| Compound | Symmetry | Method | Calculated band gap in GLLB-SC [eV] |
|---|---|---|---|
| Rb2ZnO2 | Ibam, #72 | GLLB-SC | 5.08 |
| Ag2HfTeO6 | R3, #146 | GLLB-SC | 2.44 |
| Cs2SiS3 | C2/m, #12 | GLLB-SC | 5.48 |